First-principles data

harmonic transition-state theory on RPBE//rev-vdW-DF2 run on reaction SiH3CH3* → CH3* + SiH3* on Si-terminated MnP-type RhSi(011) (axes b < a < c) precovered with 4.4 PF3 per nm², supercell area of 1.58 nm² (remark: only an estimate, as no saddle converged; the reactant is unbound in this method, so this means little) finished: log10(k_1/s⁻¹), forward step, T = 200 °C = -19.2, log10(k_1/s⁻¹), forward step, T = 300 °C = -13.8, log10(k_1/s⁻¹), forward step, T = 400 °C = -9.9
harmonic transition-state theory on rev-vdW-DF2 run on surface reaction CH₃OH* → CH₂OH* + H* on the (211) face of iridium at an initial methylcyclopentadienyl (MeCp) coverage of 1.6 nm⁻², supercell area of 1.82 nm² (remark: this method missed its lab check on clean surfaces' barriers) finished: log10(k_1/s⁻¹), forward step, T = 200 °C = 7.2, log10(k_1/s⁻¹), forward step, T = 300 °C = 8.1, log10(k_1/s⁻¹), forward step, T = 400 °C = 8.8, log10 of the reverse rate coefficient in s⁻¹ per surface site at 300 °C, for unit coverages of the reacting species = 1.9
harmonic transition-state theory on RPBE//rev-vdW-DF2 run on CH₂NH* dissociating to CHNH* + H* on Al/Cu-terminated θ-CuAl₂(101) finished: log10(k_1/s⁻¹), forward step, T = 200 °C = 3.1, log10(k_1/s⁻¹), forward step, T = 300 °C = 4.9, log10(k_1/s⁻¹), forward step, T = 400 °C = 6.3, log10 of the reverse rate coefficient in s⁻¹ per surface site at 300 °C, for unit coverages of the reacting species = 7.0, log10 of the reaction probability per incident gas molecule at 300 °C = -5.1
harmonic transition-state theory on RPBE//rev-vdW-DF2 run on reaction SiH₃N(CH₃)₂* → N(CH₃)₂* + SiH₃* on the Ni/Si termination of NiSi(111) precovered by CH₂CHCH₂ at 1.7 per nm², supercell area of 1.16 nm² (remark: an adsorbed state may be short-lived; may be too fast, as any rise to the separated fragments isn't counted; the reactant is unbound in this method, so this means little) finished: log10(k_1/s⁻¹), forward step, T = 200 °C = 11.4, log10(k_1/s⁻¹), forward step, T = 300 °C = 11.7, log10(k_1/s⁻¹), forward step, T = 400 °C = 11.9
harmonic transition-state theory on rev-vdW-DF2 run on the reaction CH3OH* → CH2OH* + H* on Rh(211) precovered with 9.4 CO per nm², 1.07 nm² cell (remark: this method missed its lab check on clean surfaces' barriers; the barrier may be far too high, as the path may not begin at the reactant's lowest pose) finished: log10(k_1/s⁻¹), forward step, T = 200 °C = 4.7, log10(k_1/s⁻¹), forward step, T = 300 °C = 6.2, log10(k_1/s⁻¹), forward step, T = 400 °C = 7.2, log10 of the reverse rate coefficient in s⁻¹ per surface site at 300 °C, for unit coverages of the reacting species = 11.7
harmonic transition-state theory on r²SCAN+rVV10//rev-vdW-DF2 run on CH₃CH(CH₃)OH* → CH₃CH(CH₃)O* + H* on Mo(110) precovered with 1.8 CH₂CHCHCH₂/nm², supercell area of 1.12 nm² (remark: the same calculation in rev-vdW-DF2 missed its lab check on clean surfaces' barriers; the layer has a lower arrangement that the search missed; may be too fast, as any rise to the separated fragments isn't counted) finished: log10(k_1/s⁻¹), forward step, T = 200 °C = 11.2, log10(k_1/s⁻¹), forward step, T = 300 °C = 11.5, log10(k_1/s⁻¹), forward step, T = 400 °C = 11.8
harmonic transition-state theory on r²SCAN+rVV10//rev-vdW-DF2 run on decomposition of chemisorbed or physisorbed AlCl₃F to surface-bound AlCl₂F and Cl on Al/Ru-terminated RuAl(110) (remark: the same calculation in rev-vdW-DF2 missed its lab check on barriers; the slab's lower magnetic state isn't used) finished: log10(k_1/s⁻¹), forward step, T = 200 °C = 11.3, log10(k_1/s⁻¹), forward step, T = 300 °C = 11.5, log10(k_1/s⁻¹), forward step, T = 400 °C = 11.7, log10 of the reverse rate coefficient in s⁻¹ per surface site at 300 °C, for unit coverages of the reacting species = 6.6
harmonic transition-state theory on optB88-vdW//rev-vdW-DF2 run on reaction Ru(EtCp)(dmpd)* → Ru(CH3C(CH2)CHC(CH2)CH2)(EtCp)* + H* on Ru(10-15) precovered with 5.9 NH per nm², 1.69 nm² cell, dmpd: 2,4-dimethylpentadienyl (remark: the same calculation in rev-vdW-DF2 missed its lab check on clean surfaces' barriers; the layer rearranges into a higher form than its reference, and a lower one may exist; the barrier may be far too high, as the path may not begin at the reactant's lowest pose; the search may have missed a lower arrangement of the layer; may be too fast, as any rise to the separated fragments isn't counted) finished: log10(k_1/s⁻¹), forward step, T = 200 °C = -1.2, log10(k_1/s⁻¹), forward step, T = 300 °C = 1.2, log10(k_1/s⁻¹), forward step, T = 400 °C = 3.0
harmonic transition-state theory on optB88-vdW//rev-vdW-DF2 run on CH₂C(O)CHCHCHC* + O* → CH₂C(O)CCHCHC* + OH* step on the (111) surface of Pt (remark: the same calculation in rev-vdW-DF2 missed its lab check on barriers) finished: common logarithm of the rate constant of the forward reaction in s⁻¹ per site, at 200 °C and unit coverages = 2.7, common logarithm of the rate constant of the forward reaction in s⁻¹ per site, at 300 °C and unit coverages = 4.6, common logarithm of the rate constant of the forward reaction in s⁻¹ per site, at 400 °C and unit coverages = 6.0, log10 of the reverse rate coefficient in s⁻¹ per surface site at 300 °C, for unit coverages of the reacting species = 5.3
harmonic transition-state theory on RPBE//rev-vdW-DF2 run on SiClF₂* scission to SiF₂* + Cl* on Si-terminated ZrSi₂ (021) (axis convention c < a < b) finished: log10(k_1/s⁻¹), forward step, T = 200 °C = 5.1, log10(k_1/s⁻¹), forward step, T = 300 °C = 6.3, log10(k_1/s⁻¹), forward step, T = 400 °C = 7.2, log10 of the reverse rate coefficient in s⁻¹ per surface site at 300 °C, for unit coverages of the reacting species = 1.7
harmonic transition-state theory on rev-vdW-DF2 run on reaction TiCpCl3* → TiCpCl2* + Cl* on Si-terminated C54-TiSi2(111) precovered with 17.6 Ti per nm², supercell area of 1.36 nm² (remark: this method missed its lab check on clean surfaces' barriers; the program warned about an electronic state; an adsorbed state may be short-lived; it may split as it lands; may be too fast, as any rise to the separated fragments isn't counted) finished: log10(k_1/s⁻¹), forward step, T = 200 °C = 11.8, log10(k_1/s⁻¹), forward step, T = 300 °C = 11.9, log10(k_1/s⁻¹), forward step, T = 400 °C = 12.0
harmonic transition-state theory on rev-vdW-DF2 run on reaction Ti(N(CH3)2)2Cl2* → Ti(N(CH3)2)2Cl* + Cl* on Al-terminated γ-TiAl(110) precovered with 7.3 CH3 per nm², supercell area of 1.37 nm² (remark: this method missed its lab check on clean surfaces' barriers; the surface itself rearranges; the layer rearranges into a lower form than its reference; an adsorbed state may be short-lived; the barrier may be far too high, as the path may not begin at the reactant's lowest pose; counts from the reactant's rearranged layer; may be too fast, as any rise to the separated fragments isn't counted) finished: log10(k_1/s⁻¹), forward step, T = 200 °C = 4.3, log10(k_1/s⁻¹), forward step, T = 300 °C = 5.6, log10(k_1/s⁻¹), forward step, T = 400 °C = 6.5
harmonic transition-state theory on optB88-vdW//rev-vdW-DF2 run on reaction Ni(EtCp)2* → Ni(EtCp)* + (EtCp)* on Al/Ni-terminated NiAl(110) precovered with 11.0 H per nm², supercell area of 1.64 nm² (remark: the same calculation in rev-vdW-DF2 missed its lab check on clean surfaces' barriers; may be too fast, as any rise to the separated fragments isn't counted) finished: log10(k_1/s⁻¹), forward step, T = 200 °C = 6.0, log10(k_1/s⁻¹), forward step, T = 300 °C = 6.9, log10(k_1/s⁻¹), forward step, T = 400 °C = 7.6
harmonic transition-state theory on rev-vdW-DF2 run on reaction Al(N(CH3)2)2(dmap)* → Al(N(CH3)2)2* + dmap* on Al-terminated Ni2Al3(10-11), dmap: 1-dimethylamino-2-propoxide (remark: this method missed its lab check on barriers; the barrier may be too low, as DFT didn't follow the whole path) finished: log10(k_1/s⁻¹), forward step, T = 200 °C = 7.1, log10(k_1/s⁻¹), forward step, T = 300 °C = 8.2, log10(k_1/s⁻¹), forward step, T = 400 °C = 8.9, log10 of the reverse rate coefficient in s⁻¹ per surface site at 300 °C, for unit coverages of the reacting species = 7.1, log10 of the reaction probability per incident gas molecule at 300 °C = 0.0
harmonic transition-state theory on RPBE//rev-vdW-DF2 run on reaction HCl* → Cl* + H* on Si-terminated PtSi(011) (axes b < a < c) precovered with 7.6 Pt per nm², supercell area of 1.58 nm² (remark: an adsorbed state may be short-lived; the layer has a lower arrangement that the search missed; the saddle has no imaginary mode on a rigid slab; the reactant is unbound in this method, so this means little) finished: log10(k_1/s⁻¹), forward step, T = 200 °C = 11.7, log10(k_1/s⁻¹), forward step, T = 300 °C = 11.8, log10(k_1/s⁻¹), forward step, T = 400 °C = 11.8
harmonic transition-state theory on rev-vdW-DF2 run on reaction Al(hfac)* → Al* + hfac* on Al/Cu-terminated η2-CuAl(001) (axes b < c < a), hfac: hexafluoroacetylacetonate (remark: this method missed its lab check on barriers; the barrier may be too low, as DFT didn't follow the whole path) finished: log10(k_1/s⁻¹), forward step, T = 200 °C = -1.8, log10(k_1/s⁻¹), forward step, T = 300 °C = 0.8, log10(k_1/s⁻¹), forward step, T = 400 °C = 2.6, log10 of the reverse rate coefficient in s⁻¹ per surface site at 300 °C, for unit coverages of the reacting species = 4.1